Calculations on Pd5Au2Zn2 in C2/m with r²SCAN yield an electrons per atom (filled shells, Pd 4d) of 9.5, a band centre from the Fermi level (filled shells, Pd 4d) of -2.43 eV, an electrons per atom (filled shells, Au 5d) of 9.7, a band centre from the Fermi level (filled shells, Au 5d) of -4.43 eV, an electrons per atom (filled shells, Zn 3d) of 10 and a band centre from the Fermi level (filled shells, Zn 3d) of -7.21 eV.
With r2SCAN+U+rVV10, we obtain for TiFrI3 in C2/m a volume of 40.6 Å³ per atom.
With r²SCAN, we obtain for Pd2Ca3As4 in C2/m a permittivity at 633 nm (ε1) of 7.5 and a permittivity at 633 nm (ε2) of 14.
Calculations on Mg5InGa in P4/mmm with r²SCAN yield an electrons per atom (filled shells, In 5s) of 1.7, a band centre from the Fermi level (filled shells, In 5s) of -5.41 eV, an electrons per atom (filled shells, In 5p) of 3.3, a band centre from the Fermi level (filled shells, In 5p) of -2.61 eV, an electrons per atom (filled shells, Ga 4s) of 1.7 and a band centre from the Fermi level (filled shells, Ga 4s) of -6.41 eV.
With HSE06, we obtain for C12H23N2P in Cmc2_1 a calculated least direct gap of 4.62 eV and a calculated band gap with spin-orbit coupling of 4.62 eV.
With r2SCAN+U, we obtain for CoFe3Sb2P6O24 in R3 a sizes of spin moments (with spin-orbit coupling, Co) of 2.96 μB and a net spin moment (with spin-orbit coupling) of 1.00 μB per formula unit.
With r²SCAN, we obtain for Rh2ReTi3 in P4/mmm a mean Bader basin volume (Ti) of 9.3 Å³, a mean Bader basin volume (Re) of 21.1 Å³ and a mean Bader basin volume (Rh) of 20.0 Å³.
Calculations on AlY4Se2S in P2/m with r²SCAN yield an electrons per atom (filled shells, S 3p) of 4.7 and a band centre from the Fermi level (filled shells, S 3p) of -5.13 eV.